Computed values

- diamond-cubic Ge (Fd-3m), C on Ge's site next to N on Ge's site, at the measured lattice, charge -1, atom: Ge with 1 N at 1.94 Å and 3 Ge at 2.46 to 2.52 Å, 1.9 Å from the defect: HSE06 ΔSCF on r2SCAN geometries (remark: such values missed their lab check; one k-point can split like atoms by about 0.3 eV) Ge 2p core-electron binding energy shift (ΔCEBE) relative to the pristine lattice 0.32 eV